Simulation summary

ωB97X-D3(BJ) predicts that gaseous TaCpCl4⁻ (doublet, anion of: tetrachloro(cyclopentadienyl)tantalum) has a ∠(Cl–Ta–Cp)_max of 111 deg.